- Rb₂P₅N in Fmmm: DFT-PBEsol (remark: doubtful: the cell and its end members may not have kept one structure) energy of mixing ΔE_mix (reference states: RbN₃ and RbP₃, both in space group I4/mcm) 0.083 meV/atom